r²SCAN+rVV10 run on amorphous SiO₂ surface with an OH density of 4.1 nm⁻², tetrakis(dimethylamido)hafnium adsorbed on a full inhibitor layer of acetic acid (bound by AcOH + OH* → C2H3O2* + H2O; 3.4 per nm²), supercell area of 1.45 nm² (remark: not checked against measurements; one patch of a glass that a learned potential made; the slab has a lower form) finished: E_ads of the molecule (negative = bound) = -1.08 eV